- a-Al2O3/a-In3GaZn2O8 stack, O vacancy (charge +2; 2.8 Å into the amorphous In3GaZn2O8 from the interface; nearest its centre are Zn at 2.2 Å, O at 2.3 Å and Ga at 2.5 Å) in a stack: PBEsol on HSE06 geometries (remark: atoms' shifts narrowly missed their lab check; one small model of the interface; includes a wider rearrangement of the stack; atoms move off their sites) defect-induced In 3d BE shift without final-state effects (one atom 3.7 Å from the defect center, lower signed value of the 2 site types there) 0.15 eV, defect-induced ΔE_B(In 3d) (initial state, one atom 3.7 Å from the defect center, higher of 2 distinct values there) 0.31 eV, defect-induced O 1s BE shift without final-state effects (one atom 3.7 Å from the defect center, lower signed value of the 2 site types there) -0.06 eV, defect-induced ΔE_B(O 1s) (initial state, one atom 3.7 Å from the defect center, higher of 2 distinct values there) 0.59 eV
- amorphous HfO2 on amorphous In2O3, O vacancy with added NH (charge 0; 1.0 Å into the amorphous In2O3 from the interface; nearest its centre are H at 0.5 Å, N at 0.5 Å and In at 2.3 Å) in a stack: PBEsol on HSE06 geometries (remark: atoms' shifts narrowly missed their lab check; one small model of the interface) defect-induced In 3d XPS binding energy shift in the initial-state approximation, averaged over 2 atoms located 2.3 Å from the center of the defect -0.07 eV, initial-state contribution to the defect-induced Hf 4f binding-energy shift of an atom 2.4 Å from the defect's center 0.07 eV, initial-state contribution to the defect-induced O 1s binding-energy shift of an atom 2.5 Å from the defect's center 0.06 eV, change in O 1s binding energy on introducing the defect (initial-state model, 2-atom average for the lower-valued of 2 kinds of site 2.9 Å from the defect centre) -0.07 eV, defect-induced ΔE_B(O 1s) (initial state, one atom 2.9 Å from the defect center, higher of 2 distinct values there) 0.01 eV, initial-state contribution to the defect-induced O 1s binding-energy shift of an atom 3.1 Å from the defect's center 0.07 eV
- Al2O3/cation-terminated In0.5Ga0.5As(001), As vacancy (charge +1; 7.9 Å into the In0.5Ga0.5As from the interface; nearest its centre are In at 2.1 Å, In at 2.1 Å and Ga at 3.0 Å) in a stack: PBEsol on HSE06 geometries (remark: atoms' shifts narrowly missed their lab check; one small model of the interface; the alloy is an ordered stand-in) defect-induced In 3d XPS binding energy shift in the initial-state approximation, averaged over 2 atoms located 2.1 Å from the center of the defect 0.21 eV, initial-state contribution to the defect-induced Ga 2p binding-energy shift of an atom 3.0 Å from the defect's center 0.57 eV, initial-state contribution to the defect-induced Ga 2p binding-energy shift of an atom 3.1 Å from the defect's center 0.62 eV, defect-induced As 3d XPS binding energy shift in the initial-state approximation, averaged over 2 atoms located 3.9 Å from the center of the defect 0.27 eV, defect-induced As 3d XPS binding energy shift in the initial-state approximation, averaged over 3 atoms located 4.0 Å from the center of the defect 0.35 eV, initial-state contribution to the defect-induced As 3d binding-energy shift of an atom 4.1 Å from the defect's center 0.28 eV
- a-SiO2/a-InGaZnO4 stack, O vacancy with added 2 F (charge 0; 1.3 Å into the amorphous InGaZnO4 from the interface; nearest its centre are F at 1.1 Å, F at 1.3 Å and In at 2.3 Å) in a stack: PBEsol on HSE06 geometries (remark: atoms' shifts narrowly missed their lab check; one small model of the interface) initial-state contribution to the defect-induced In 3d binding-energy shift of an atom 3.6 Å from the defect's center 0.15 eV, defect-induced O 1s BE shift without final-state effects (one atom 3.7 Å from the defect center, lower signed value of the 2 site types there) -0.25 eV, defect-induced ΔE_B(O 1s) (initial state, one atom 3.7 Å from the defect center, higher of 2 distinct values there) -0.18 eV, initial-state contribution to the defect-induced Ga 2p binding-energy shift of an atom 3.7 Å from the defect's center -0.10 eV, initial-state contribution to the defect-induced Zn 2p binding-energy shift of an atom 3.7 Å from the defect's center 0.02 eV, initial-state contribution to the defect-induced O 1s binding-energy shift of an atom 4.3 Å from the defect's center -0.19 eV